Calculated properties

rev-vdW-DF2 predicts that TiI4 adsorbed on bare TiN(100) (coverage 0.86 per nm², intact) (remark: the program warned about an electronic state) has a shortest bond from adsorbate Ti to surface N of 1.97 angstrom.